Calculated properties

| Formula | System | Method | Remark | Result |
|---|---|---|---|---|
| clean monoclinic HfO₂(001) | ordered monolayer of the phosphonic acid C2H7O3P (R-PO(OH)2 → RPO3H* + H*, R = ethyl, H* on a surface anion), 1-molecule cell, 3.79 molecules/nm² | optB88-vdW on rev-vdW-DF2 geometries | not checked against measurements | reaction energy per molecule (from the uncoated surface and the gas, negative if favourable) -3.70 eV |
| bare Cu(100) | ordered monolayer of the thiol C12H23F3S (R-SH → RS* + ½ H2, R = 12,12,12-trifluorododecyl), 4.51 molecules per nm², 2 per cell | r2SCAN+rVV10 on rev-vdW-DF2 geometries | not checked against measurements; without the metal adatoms that real thiolates bind | reaction energy per molecule (from the uncoated surface and the gas, negative if favourable) -2.70 eV |
| bare Mo(110) substrate | ordered monolayer of the carboxylic acid C13H26O2 (R-COOH → RCOO* + ½ H2, R = dodecyl), 1-molecule cell, 3.58 molecules/nm² | BEEF-vdW on rev-vdW-DF2 geometries | not checked against measurements; a carboxylate has bent over, and binds through its carbon too | reaction energy per molecule (from the uncoated surface and the gas, negative if favourable) -2.58 eV |
| bare Pt(111) substrate | ordered monolayer of the thiol C12H10S (R-SH → RS* + ½ H2, R = biphenyl-4-yl), 2-molecule cell, 5 molecules/nm² | optB88-vdW on rev-vdW-DF2 geometries | not checked against measurements | reaction energy per molecule (from the uncoated surface and the gas, negative if favourable) -1.86 eV |
| bare Co(0001) substrate | ordered monolayer of the thiol C2H6S (R-SH → RS* + ½ H2, R = ethyl), 2-molecule cell, 5.44 molecules/nm² | rev-vdW-DF2 | not checked against measurements | reaction energy per molecule (from the uncoated surface and the gas, negative if favourable) -1.77 eV; reaction energy per area (from the uncoated surface and the gas, negative if favourable) -9.6 eV/nm²; work function of the uncoated surface 5.23 eV |
| pristine (101) face of TiO₂ in the anatase structure | ordered monolayer of the thiol C6H6S (R-SH → RS* + H*, R = phenyl, H* on a surface anion), 1-molecule cell, 2.58 molecules/nm² | BEEF-vdW on rev-vdW-DF2 geometries | not checked against measurements; protons moved, so the layer isn't quite the equation's product | reaction energy per molecule (from the uncoated surface and the gas, negative if favourable) -0.79 eV |
| bare Au(111) substrate | ordered monolayer of the phosphonic acid C4H11O3P (R-PO(OH)2 → RPO3H* + ½ H2, R = butyl), 1-molecule cell, 3.43 molecules/nm² | optB88-vdW on rev-vdW-DF2 geometries | not checked against measurements; without the herringbone reconstruction | reaction energy per molecule (from the uncoated surface and the gas, negative if favourable) -0.90 eV |
| H-terminated Ge(100)-(2×1) (one H per dimer atom) | ordered monolayer of the alkyne C12H5F17 (Ge-H* + R-C≡CH → Ge-CH=CHR*, R = 1H,1H,2H,2H-perfluorodecyl), 2-molecule cell, 3.13 molecules/nm² | BEEF-vdW on rev-vdW-DF2 geometries | not checked against measurements | reaction energy per molecule (from the uncoated surface and the gas, negative if favourable) -2.61 eV |
| (0001)-oriented α-Al₂O₃ with a hydroxylated surface (15.3 bridging OH sites/nm²) | ordered monolayer of the aminosilane C8H21NSi (O-H* + R-SiMe2(NMe2) → O-SiMe2R* + HNMe2, R = butyl), 2-molecule cell, 3.41 molecules/nm² | r2SCAN+rVV10 on rev-vdW-DF2 geometries | not checked against measurements | reaction energy per molecule (from the uncoated surface and the gas, negative if favourable) 0.14 eV |
| bare Ta(110) substrate | ordered monolayer of the carboxylic acid C19H38O2 (R-COOH → RCOO* + ½ H2, R = octadecyl), 2-molecule cell, 5.21 molecules/nm² | rev-vdW-DF2 | not checked against measurements; a carboxylate has bent over, and binds through its carbon too | reaction energy per molecule (from the uncoated surface and the gas, negative if favourable) -4.33 eV; reaction energy per area (from the uncoated surface and the gas, negative if favourable) -22.6 eV/nm² |
| pristine (111) face of Cu₂O | ordered monolayer of the thiol C2H6S (R-SH → RS* + H*, R = ethyl, H* on a surface anion), 1-molecule cell, 3.23 molecules/nm² | rev-vdW-DF2 | not checked against measurements; a non-stoichiometric surface may be more stable; includes a rearrangement of the surface | reaction energy per molecule (from the uncoated surface and the gas, negative if favourable) -1.82 eV; reaction energy per area (from the uncoated surface and the gas, negative if favourable) -5.9 eV/nm² |
| bare Ru(0001) substrate | ordered monolayer of the alkyne C14H26 (R-C≡CH → RCC* + ½ H2, R = dodecyl), 1-molecule cell, 5.29 molecules/nm² | rev-vdW-DF2 | not checked against measurements | reaction energy per molecule (from the uncoated surface and the gas, negative if favourable) -3.37 eV; reaction energy per area (from the uncoated surface and the gas, negative if favourable) -17.8 eV/nm²; work function of the uncoated surface 5.35 eV |
| clean monoclinic WO₃(001) | ordered monolayer of the phosphonic acid C2H7O3P (R-PO(OH)2 → RPO3H* + H*, R = ethyl, H* on a surface anion), 2-molecule cell, 3.69 molecules/nm² | optB88-vdW on rev-vdW-DF2 geometries | not checked against measurements; protons moved, so the layer isn't quite the equation's product | reaction energy per molecule (from the uncoated surface and the gas, negative if favourable) -2.31 eV |
| bare W(110) substrate | ordered monolayer of the thiol C12H26S (R-SH → RS* + ½ H2, R = dodecyl), 2-molecule cell, 4.04 molecules/nm² | BEEF-vdW on rev-vdW-DF2 geometries | not checked against measurements | reaction energy per molecule (from the uncoated surface and the gas, negative if favourable) -2.80 eV; work function of the uncoated surface 5.07 eV |
| Si(111), with one H on each top Si atom | ordered monolayer of the alkyne C20H38 (Si-H* + R-C≡CH → Si-CH=CHR*, R = octadecyl), 3.13 molecules per nm², 2 per cell | BEEF-vdW on rev-vdW-DF2 geometries | not checked against measurements | reaction energy per molecule (from the uncoated surface and the gas, negative if favourable) -2.99 eV |
| bare TiN(100) | ordered monolayer of the phosphonic acid C12H27O3P (R-PO(OH)2 → RPO3H* + ½ H2, R = dodecyl), 3.2 molecules per nm², 2 per cell | optB88-vdW on rev-vdW-DF2 geometries | not checked against measurements | reaction energy per molecule (from the uncoated surface and the gas, negative if favourable) -4.50 eV |